Simulation summary

Ti diffusion along the Σ13 (431)[-111] symmetric tilt grain boundary in bcc Mo / GGA-PBEsol (remark: the same calculation in r2SCAN missed its lab check) / E(substitutional Ti) − E(most stable Ti state there): 0.00 eV / energy of the Ti–vacancy complex on Mo sites above the most stable Ti configuration there: 1.64 eV / relative energy of the Ti interstitial or interstitialcy, referenced to the most stable Ti state there: 2.19 eV
Ti diffusion along the Σ5 (210)[001] symmetric tilt grain boundary in bcc W / RPBE (remark: the same calculation in r2SCAN missed its lab check) / E(substitutional Ti) − E(most stable Ti state there): 0.00 eV / energy of the Ti–vacancy complex on W sites above the most stable Ti configuration there: 0.25 eV / relative energy of the Ti interstitial or interstitialcy, referenced to the most stable Ti state there: 2.22 eV
Ti diffusion in Rh (bulk) / RPBE (remark: the same calculation in r2SCAN missed its lab check) / E(substitutional Ti) − E(most stable Ti state there): 0.00 eV / energy of the Ti–vacancy complex on Rh sites above the most stable Ti configuration there: 1.62 eV
Ti diffusion along the coincidence interface of Cu(111) with Ti-terminated TiN(111), matched at 4:3 surface cells, rotated by 30°, TiN strained by -2.4% and -2.4% / RPBE (remark: the same calculation in r2SCAN missed its lab check; an idealized interface) / E(substitutional Ti) − E(most stable Ti state there): 0.00 eV / energy of the Ti–vacancy complex on Cu sites above the most stable Ti configuration there: 0.84 eV